Computed values

## NaO2Tb (space group R-3m, no. 166)
SCAN0 results
total magnetic moment per atom: 1.50 μ_B/atom

## CoFe9Mn2 (space group P-6m2, no. 187), -4.5% uniaxial strain along [0001], other dimensions held
GGA-PBEsol results
total magnetic moment per atom: 0.00 μ_B/atom

## Ag2Cr2Se6Ti (space group P-31m, no. 162)
PBEsol+DMFT results
largest persistent d-electron local moment in the paramagnet: 3.187 Bohr magnetons
largest equal-time local magnetic moment of any d shell: 3.416 Bohr magnetons

## KAlSiO4 (space group I-4), -1% biaxial strain in the (001) plane
GGA-PBEsol results
CBM effective mass: 0.50 m₀

## LaAuZnAs2 (space group P3m1)
r²SCAN results
V/N: 22.8 Å3/atom

## CaFeGeO6Sr (space group F-43m, no. 216), on the lattice of SrCaFeSnO6
HSE results
total magnetic moment per atom: 0.42 μ_B/atom

## C2SSnTa4 (space group P-6m2, no. 187)
mBEEF results
average DOS within approximately ±0.2 eV of the Fermi level: 0.351 states/eV per atom

## LiPdAu3C6N6 (space group P312)
PBEsol+DMFT results
calculated bandgap energy: 0.70 eV

## Al3CoIr2 (space group P4/mmm, no. 123)
r²SCAN results
a: 2.954 angstrom
unit-cell parameter c: 8.781 angstrom
mass per unit volume: 11.36 g/cc
mean distance to the closest neighbouring atom: 2.532 angstrom

## AlFeGe (space group I4mm, no. 107)
DFT-LDA results
local orbital moment on the most magnetic species: 0.031 Bohr magnetons

## Hg2Pb2Te5Zn (space group I-4m2, no. 119), on the lattice of Cd2Hg2ZnTe5
B3PW91 results
calculated lowest direct bandgap: 1.506 eV

## BeHg2PbTe4 (space group R3m, no. 160)
SOGGA results
V/N: 33.1 Å3/atom

## ordered Sc2Te0.25Se0.75 (space group I4mm, no. 107)
mBEEF results
calculated bandgap energy: 0.00 eV

## sulfur (space group C2/c, no. 15), +0.75% biaxial strain in the (100) plane
rev-vdW-DF2 results
hole effective mass (harmonic mean over directions): 1.828 m₀
total energy per atom referenced to zero strain: 0.059 meV per atom
average in-plane normal stress (+ tensile, − compressive): 0.100 GPa

## In6MoO12 (space group R-3, no. 148)
GGA-PBEsol results
E_f: -1.73 eV atom⁻¹

## LiO6ScSn2 (space group R3, no. 146)
vdW-DF results
V/N: 12.4 Å3/atom

## ZrTi2Se6 (space group C2/m), +1% biaxial strain in the (001) plane
r2SCAN+D3(BJ) results
average DOS within approximately ±0.2 eV of the Fermi level: 0.108 states/eV per atom
total energy per atom referenced to zero strain: 0.775 meV per atom
average in-plane normal stress (+ tensile, − compressive): 0.643 GPa

## C12H16Cl2CuN4O8 (space group P-1)
HSE06+D3(BJ) results
E_f: -0.14 eV atom⁻¹

## β-acetonitrile (C2H3N) (space group Cmc2_1, no. 36), at 3 GPa
PBEsol+D3 results
CBM effective mass: 1.08 m₀

## AlCo3 (space group P4/mmm, no. 123)
DFT-LDA results
total magnetic moment per atom: 0.80 μ_B/atom

## HfRh4In2Si (space group P4/mmm), -2% biaxial strain in the (001) plane
r²SCAN results
average DOS within approximately ±0.2 eV of the Fermi level: 0.397 states/eV per atom
average in-plane normal stress (+ tensile, − compressive): -4.367 GPa

## C2H6N4Se2 (space group P21/c), at 4.5 GPa
r2SCAN+D3(BJ)-ATM results
V/N: 9.7 Å3/atom

## I2KTl (space group R-3m, no. 166), at 4 GPa
HSE results
calculated lowest direct bandgap: 3.555 eV
hole effective mass (harmonic mean over directions): 0.649 m₀

## FeGa2Al6 (space group P-62m)
r2SCAN+SOC results
average DOS within approximately ±0.2 eV of the Fermi level: 0.262 states/eV per atom
largest single-site spin moment (m_max): 0.794 Bohr magnetons
magnitude of the largest atomic orbital magnetic moment: 0.009 Bohr magnetons